{"formula": "interstitial-type H defect near the boundary of non-crystalline HfO₂ on non-crystalline In₃GaZn₂O₈", "case": "distance to interface 1 = 0.6 Å, in a-HfO₂, CN(O) = 1 at q = +1, CN(Hf) = 2 and CN(Zn) = 1 at q = -1", "xc": "HSE06", "remark": "one site in one model; shallow levels aren't counted", "stable charge across the gap of amorphous In3GaZn2O8 [e]": 1}
{"formula": "Al_In-H complex near the a-Al₂O₃/a-In₃GaZn₂O₈ interface", "case": "distance from interface 1 into the amorphous In₃GaZn₂O₈: 2.3 Å", "xc": "TASK", "remark": "one site in one model; shallow levels aren't counted", "stable charge across the gap of amorphous In3GaZn2O8 [e]": 1}